r²SCAN + transition-state theory run on hydrogen interstitial (H_i) in amorphous In-Sn oxide with In:Sn = 9:1, structure 5, 153 atoms per cell (remark: a learned potential made the glass; the activation energy is too high, to judge by measurements) finished: log10 D (cm²/s) at 100 °C, q = +1 = -18.0, log10 D (cm²/s) at 200 °C, q = +1 = -14.7, log10 D (cm²/s) at 300 °C, q = +1 = -12.6, log10 D (cm²/s) at 400 °C, q = +1 = -11.1
HSE06 ΔSCF on r²SCAN geometries run on wurtzite aluminium nitride [P6₃mc], point defect V_N, charge +1, atom: Al with 3 N at 1.87 to 1.88 Å, 1.9 Å from the defect (remark: such values missed their lab check, which had only other elements) finished: Al 2p core-level shift (CLS) referenced to the ideal bulk crystal = 0.78 eV
PBEsol ΔSCF on r²SCAN+rVV10 geometries run on α-quartz SiO₂(0001) with a geminal silanol density of 9.7 nm⁻², surface O atom (bonded to Si, and to Hf of the adsorbate; accepting an H bond from O; 0.3 Å above the adsorbate-free surface's top heavy atom) beside reacted Hf(NEtMe)4 (turned into C12H33HfN4 (with H from the slab, on O)), surface concentration Γ = 0.70 nm⁻² (remark: its lab check passed, but had no case like this; other products may be lower) finished: oxygen 1s ionisation energy referred to the adsorbate-free surface's vacuum level after calibration against a single measured line = 536.21 eV, ΔBE(O 1s) vs. the substrate peak = -1.77 eV
ωB97X-D3(BJ) run on gaseous BBrI2⁺, doublet, rearranged, cation of: bromodiiodoborane finished: E_ZPE = 0.145 eV
r²SCAN+rVV10 run on Au_2 cluster on the clean wurtzite ZnO(101̄0) surface, most stable isomer lying flat on the surface finished: shortest intracluster Au–Au distance = 2.52 Å, d_min to surface O = 2.13 Å, net atomic charge summed over the cluster, Bader method = -0.01 e, cluster net spin magnetic moment from Hirshfeld analysis = 0.0 μB, adhesion energy relative to the free cluster frozen in its supported geometry (positive = bound) = 2.84 eV
PBEsol at r²SCAN's lattice run on diamond cubic elemental silicon, Hᵢ-In_Si, 0 charge state, slightly distorted from Cs to C1 symmetry finished: bond length r(H–Si) at the defect centre (64-site cell, one-point Brillouin-zone sampling) = 1.523 Å
r²SCAN+rVV10 run on free-standing α-Al₂O₃(0001) thin film (corundum, R3̄c, 8 cation layers), 4.8 × 4.8 × 13.0 Å cell setting, -2% equibiaxial strain, adsorbate-free (remark: not checked against measurements) finished: average Bader charge per cation in cation layer 1 from each surface, both sides averaged = 2.48 e, average Bader charge per cation in cation layer 2 from each surface, both sides averaged = 2.52 e, average Bader charge per cation in cation layer 3 from each surface, both sides averaged = 2.52 e, average Bader charge per cation in cation layer 4 from each surface, both sides averaged = 2.52 e
r²SCAN+rVV10 run on polar Pca2₁ phase of HfO₂ with 12.5 cat.% In and 12.5 cat.% Ta, zero stress, single Hf₂₄In₄Ta₄O₆₄ SQS cell, homogeneous polarization switching with polar and spacer layers interchanged (remark: this method missed its lab check; real films switch at far lower fields) finished: intrinsic coercive field for forward switching, from the steepest slope of the energy path = 14.7 MV/cm, E_c (intrinsic, max. path slope, backward) = 13.7 MV/cm